Calculated properties

α-cristobalite SiO₂(101) with a single-silanol density of 4.9 nm⁻², band of the Si-O stretch of OH bonded to Hf and Si (mixed with the bend of OH bonded to Si; motion of the slab's own bonds; 2 modes per cell) at the reacting site after the step O-HfCl3* + H2 → O-HfHCl2* + HCl (earlier: HfCl4 binds at O-H and loses Cl as HCl), cell area 1.6 nm² by HSE06-D3(BJ) (remark: not checked against measurements; the product may have lower forms; less sure, as it couples to atoms that were held) → IR intensity per cell from the dynamic dipole normal to the surface 16 km/mol
CH₃CH₂CH₃* on Rh(100) by rev-vdW-DF2 (remark: this method missed its lab check) → adsorption energy (negative values indicate binding) -0.44 eV, ΔE_form (ref. CH₄(g) and H₂(g)) 0.90 eV
rhombohedral LaAlO3 (R-3c), Mg on Al's site next to interstitial H, in its lowest form at each charge by DD-r2SCAN (remark: not checked against measurements) → (0/2-) defect level above the top of the valence band 4.97 eV
a free-standing (110) film of 4 cation layers cut from rutile (P42/mnm) SnO2, 2×1 cell, with 2 NH3 taken up on each face per 43 Å² cell by PBEsol on r2SCAN+rVV10 geometries (remark: not checked against measurements) → specific surface energy (mean of both faces, relative to the crystal and free NH3 at 0 K) -0.04 J m⁻², energy above the bulk rutile polymorph (P42/mnm) plus free NH₃ at 0 K -14.3 meV per cation, average adsorption energy E_ads per NH₃ molecule, referenced to the clean slab (negative if favourable) -1.582 eV